| formula | space group | case | theory | remark | result |
|---|---|---|---|---|---|
| As1 Ca4 O1 P1 | I4mm | - | rSCAN | doubtful: it includes the strain energy of another functional's geometry | ΔHf -1.91 eV atom⁻¹ |
| Fe1 Ga12 Ru3 | Amm2 | +2.4% (001) biaxial strain | r²SCAN | - | energy difference ΔE with respect to the unstrained lattice 13.84 meV/atom; average in-plane normal stress (+ tensile, − compressive) 5.222 GPa |
| InAlPSb | Cm | - | HSE06 | - | theoretical energy gap 1.25 eV |
| Ti2Ge | I4/mcm | - | r²SCAN | - | DOS near EF (about ±0.4 eV) 0.567 states/eV per atom; frequency of the highest optical mode at Γ in the computed cell 343.6 cm-1 |
| As1 Li1 O4 Zn1 | I-4 | at the lattice parameters of LiZnPO4 | PBEsol | without LO-TO splitting | highest Γ-point phonon frequency 811 cm-1 |
| Pb3 S2 Se1 | I4/mmm | at 2 GPa | SCAN+rVV10 | - | volume per atom 26.2 Å^3/atom |
| Cd1 Fr2 Te2 | Ibam | - | PET-MAD-S 1.6 (machine-learned potential) | without LO-TO splitting | highest Γ-point phonon frequency 151 cm-1 |
| SeS2 (selenium disulfide) | C2 | +1.5% strain along [010], no Poisson relaxation | MACE-MPA-0+D3(BJ) (machine-learned potential) | doubtful: it relaxed to a cell whose proportions differ from the given one's by over 8% | energy difference ΔE with respect to the unstrained lattice 0.226 meV/atom; uniaxial stress (+ tensile, − compressive) 0.172 GPa |